First-principles data

| crystal | system | functional | remark | result |
|---|---|---|---|---|
| C3≡Si• center with its central Si replaced by B near the polar-face 4H-SiC/SiO2 interface | 0.8 Å into the 4H-SiC from interface 1, the Si face, (0001), of 4H-SiC against SiO2 | HSE06 hybrid DFT | one site in one model | net spin magnetic moment in charge state -1 1 μB; B–C bond length, the shortest bond of the B atom, in charge state -1 1.667 angstrom; Q(B) from IAO analysis, charge state -1 -0.05 e; largest atomic Hirshfeld spin population, on B, charge state -1 0.29 μB |
| clean (001) surface of silicon with 2×1 periodicity | reaction SnH4(g) → SnH3* + H* (dissociative adsorption; SnH3 goes to the Ge atom and H to the Si atom) at neighbouring atoms of two dimers in one row (bare Si and bare Ge), 2.36 nm² cell | r2SCAN+rVV10 | not checked against measurements | E_ads of the unreacted molecule (negative = bound) -0.67 eV; energy change on going from the separated reactants to the product -2.11 eV |
| RuO2* → RuO* + O* on Ru(0001) with 3.9 × 10¹⁴ O atoms/cm² present beforehand | 1.02 nm² cell | optB88-vdW//rev-vdW-DF2 | the same calculation in rev-vdW-DF2 missed its lab check on clean surfaces' barriers; the layer rearranges into a higher form than its reference, and a lower one may exist | activation energy (Ea) relative to the adsorbed reactant state 0.50 eV; reverse reaction barrier with respect to separately adsorbed products 0.27 eV |
| gaseous Mo(iPr)F5 | name: pentafluoro(isopropyl)molybdenum | r2SCAN-D4//ωB97X-D3(BJ) | not checked against measurements; DFT may falsely share the charge between the ion's pieces | adiabatic IP (cation fragments into a weakly bound complex) 8.13 eV |